DFT results

crystal	case	functional	remark	bond length Br-Ti [Å]	bond length Br-Mo (to the surface) [Å]	height above the adsorbate-free surface's top heavy atom [Å]
pristine Mo(110)	Br atom (in Br4Ti; bonded to Ti, and to Mo of the surface; one of 2 alike) of reacted TiBr4 (split into Br2Ti (on Mo) and 2 × Br (on Mo)), adsorbed at an areal density of 0.89/nm²	r2SCAN+rVV10	other products may be lower	2.52	2.69	2.8